Task: estimate the DFT (PBE) result for the (100) surface of NiAgIn4 [I422] (13.6 Å film).
Answer: work function φ 3.91 eV

Task: estimate the HSE06@PBE result for a (11-20)-oriented rhombohedral NaSbSeTe surface [R3m, rhombohedral] (10.6 Å film).
Answer: calculated E_gap 1.24 eV

Task: estimate the DFT (PBE) result for a (100)-oriented monoclinic Hf₃Zr₂TiN₆ surface [C2/m, monoclinic] (14.2 Å film).
Answer: work function φ 3.07 eV

Task: estimate the PBE+D3(BJ) result for Cl_S (site 2 of 3) in trigonal Ga₄SeS₃ [P3m1, trigonal] (1 in 12) (remark: doubtful: the moment doesn't fit the electron count, so bands are partly filled on this k-mesh).
Answer: total magnetization of the cell 0.669 μB and largest atomic spin magnetic moment 0.038 μB

Task: estimate the PET-MAD-S 1.6 (machine-learned potential) result for Al_As⁰ (next to 1 Al and 3 Ga) in trigonal GaAl₂PAs₂ [P3m1, trigonal] (24-atom cell, from the pure elements).
Answer: defect formation energy 3.20 eV

Q: What does mBJ give for Al_Ge (site 1 of 4) in monoclinic Ge₄SSe₃ [Pm, monoclinic] (12.5% Al) (remark: doubtful)?
A: The total magnetization of the cell is 0.001 μB and the largest atomic spin magnetic moment is 0.000 μB.

Task: estimate the DFT (PBE) result for F substituting for O in IrO2 [P42/mnm] (1 in 16) (remark: doubtful: it includes the strain energy of another functional's geometry).
Answer: substitutional energy 0.38 eV

Task: estimate the optB88-vdW result for monoclinic YNbSe₄ [P2/m, monoclinic].
Answer: calculated E_gap 0.00 eV

Q: What does DFT (PBE) give for a (010)-oriented orthorhombic Zr₃TiN₂ surface [Amm2, orthorhombic] (15.4 Å film)?
A: The average distance from each atom to its closest neighbor is 2.182 Å, the film thickness t from the outermost nuclear positions is 14.33 Å and the minimum atomic pair distance r_min is 2.093 Å.

Q: What does DFT (PBE) give for a (11-20)-oriented rhombohedral Li₂Ag surface [R3m, rhombohedral] (7.4 Å film)?
A: The γ_surf is 0.53 J/m².

Q: What does PET-OMat-S (machine-learned potential) give for a (11-20)-oriented rhombohedral CuAgBr₂ surface [R3m, rhombohedral] (8.1 Å film)?
A: The γ_surf is 0.03 J/m².

Q: What does revPBE give for a sheet of AlN?
A: The Γ-point frequency of the computational cell's topmost phonon branch is 855.6 cm-1.

Task: estimate the DFT (PBE) result for a (0001)-oriented beta-Sn₃N₄ surface (8.7 Å film).
Answer: work function φ 5.72 eV

Task: estimate the HSE06 hybrid DFT result for Hg_In (site 2 of 3) in rhombohedral In₃Al₂As₅ [R3m, rhombohedral] (1 in 12).
Answer: calculated HOMO-LUMO energy gap ΔE_HL 0.000 eV

Task: estimate the DFT (PBEsol) result for monoclinic TiV₃Co₄Si₄ [Pm, monoclinic].
Answer: average nearest-neighbor distance around Co (CN = 4) 2.249 Å

Task: estimate the EAM (force field) result for the (100) surface of η2-AlCu [C2/m] (15.9 Å film).
Answer: γ_surf 1.60 J/m²

Q: What does DFT (PBE) give for the (11-20) surface of NaBiSSe [R3m] (6.2 Å film)?
A: The ionization potential is 4.73 eV.

Q: What does revPBE give for a (110)-oriented 3C-SiC surface [F-43m, cubic] (10.8 Å film, hydrogen-capped)?
A: The electron affinity (EA) is 3.16 eV.

Q: What does DFT (PBE) give for a (11-20)-oriented rhombohedral Al₂PSb surface [R3m, rhombohedral] (16.6 Å film)?
A: The electron affinity (EA) is 4.22 eV.

Q: What does PBE+D3(BJ) give for a freestanding sheet of rhombohedral HgSiCSe [R3m, rhombohedral] (3 layers)?
A: The average distance from each atom to its closest neighbor is 2.071 Å, the geometric thickness (center to center of the outermost atoms) is 15.99 Å and the average layer-to-layer distance is 6.348 Å.

Q: What does PW91 give for rhombohedral ZnSiN₂ [R3m, rhombohedral]?
A: The hole eff. mass (directional harmonic avg.) is 0.565 m_e.

Q: What does PBE+D3(BJ) give for monoclinic Hf₂ZrS₄Te₂ [C2/m, monoclinic]?
A: The formation energy is -1.38 eV/atom.

Q: What does PBE+D3(BJ) give for a freestanding sheet of monoclinic NbWS₄ [Cm, monoclinic] (1 layer)?
A: The formation energy is -0.94 eV/atom.

Task: estimate the DFT (PBE) result for a (010)-oriented monoclinic Ge₃SSeTe surface [Cm, monoclinic] (4.0 Å film).
Answer: ionization potential 5.01 eV

Q: What does DFT-LDA give for Te_I (site 1 of 2) in monoclinic Sb₂SSeI₂ [P2₁/m, monoclinic] (12.5% Te)?
A: The total magnetization of the cell is 0.976 μB and the largest atomic spin magnetic moment is 0.596 μB.

Q: What does DFT (PBEsol) give for hexagonal TaWCo₆ [P-6m2, hexagonal] (remark: doubtful: it includes the strain energy of another functional's geometry)?
A: The formation energy is -0.16 eV/atom.

Q: What does DFT (PBEsol) give for Heusler Ni2MnSn [Fm-3m]?
A: The density of states within about 0.2 eV of the Fermi energy is 0.657 states/eV per atom, the Fermi velocity averaged over the Fermi surface is 4.358 10⁵ m/s, the spin polarization P close to the Fermi level is -28.25 % and the largest atomic spin magnetic moment is 3.356 μB.

Task: estimate the PBE0@PBE result for trigonal MgCd₃Zn₂Te₆ [P3m1, trigonal].
Answer: calculated max. energy gap near E_F 2.372 eV and calculated HOMO-LUMO energy gap ΔE_HL 2.372 eV

Task: estimate the DFT (PBEsol) result for Ga_Al in trigonal Al₂Cu [P-3m1, trigonal] (1 in 18).
Answer: cell length a 2.850 Å, lattice parameter c 6.136 Å, ⟨d_NN⟩ (dopant site, 12-fold coordination) 2.765 Å and per-atom volume change ΔV/V_0 0.012 %

Task: estimate the PBE+D3 result for monoclinic Mg₂Hg₂ZnTe₅ [Cm, monoclinic].
Answer: effective mass of electrons 0.07 m_e

Task: estimate the DFT-LDA result for a (0001)-oriented hexagonal Mn₃Ir surface [P6₃/mmc, hexagonal] (5.9 Å film) (remark: doubtful).
Answer: γ_surf 3.40 J/m²

Task: estimate the DFT-LDA result for a (010)-oriented orthorhombic CoNiRu surface [Imm2, orthorhombic] (7.1 Å film).
Answer: work function φ 5.12 eV